Calculated properties

Formula	Space group	Case	Method	Result
Ge3Sn3C2	R3m	-	revPBE	computed band-gap energy 0.00 eV
Li2BiNbO6	R-3	+0.5% biaxial strain in the (0001) plane	DFT (r2SCAN)	orientationally averaged effective hole mass (harmonic average) 2.088 m_e
ScBN₂	C2/m, monoclinic	(001) in-plane biaxial strain of +2.4%, no out-of-plane cell relaxation	DFT-PBE	mean nearest-neighbour (NN) spacing 1.681 Å; minimum first-shell distance around N 1.433 Å; largest N–ligand distance in the first coordination shell 1.596 Å
V₃RuCo₂Si₃	Imm2, orthorhombic	(001) biaxial strain, ε = +2.4%	LAK	D(E) averaged from about 0.2 eV below to about 0.2 eV above EF 0.499 states/eV per atom